Calculated properties

wurtzite AlN (P63mc), Si on Al's site next to a vacancy of N, charge +1, spin 1/2, about Cs symmetry, nucleus: Al with 3 N at 1.87 to 1.89 Å, 3.2 Å from the atom with the most spin | r2SCAN on HSE06 geometries (remark: the isotropic part lacks core polarization) | isotropic component of the aluminum-27 hyperfine interaction 67.7 MHz | ²⁷Al dipolar hyperfine coupling b (A∥ = a_iso + 2b) 7.80 MHz